r²SCAN+rVV10 run on RbNa₂Sn₂Br₇ in Imm2, #44 finished: enthalpy of formation = -1.32 eV per atom